First-principles data

α-cristobalite SiO2(101) with 4.9 single silanols per nm², band of the O-H stretch of weakly hydrogen-bonded OH bonded to Si (the lower in wavenumber of 2 such; one mode per cell) at the reacting site before the step O-H* + Ir(EtCp)(cod) → O-Ir(cod)* + EtCpH (cod = 1,5-cyclooctadiene), 1.6 nm² cell by rev-vdW-DF2 (remark: not checked against measurements) -> IR band intensity per simulation cell (electric field along the surface normal) 17 km/mol